L12 Pd₃Fe / DFT (PBE) / atomic volume 14.7 Å3/atom
Al₅BN₃P₃ [Cm], at a pressure of 3 GPa / DFT-LDA / atomic volume 13.2 Å3/atom
In₃Sn [Cmmm], under biaxial strain of +0.75% in the (010) plane / DFT-LDA / atomic volume 25.3 Å3/atom
SrPbCuO₃ [Imm2], at a pressure of 10 GPa / PBE+D3 / atomic volume 14.0 Å3/atom